ordered Hf0.5Zr0.5O2 (space group Cmmm), Mn(Zr)
functional: r2SCAN with HSE06 band edges
remark: such peaks were too low in GaN; this method missed its lab check on levels
emission peak if radiative (electron capture at charge 0): 1.80 eV

ordered In0.5Al0.5P (space group P-4m2), Fe(Al)
functional: r2SCAN with HSE06 band edges
remark: such peaks were too low in GaN; this method missed its lab check on levels
emission peak if radiative (electron capture at charge 0): 1.01 eV

rutile GeO2 (space group P42/mnm), Ni on Ge's site
functional: r2SCAN with HSE06 band edges
remark: such peaks were too low in GaN; this method missed its lab check on levels
emission peak if radiative (hole capture at charge -1): 1.18 eV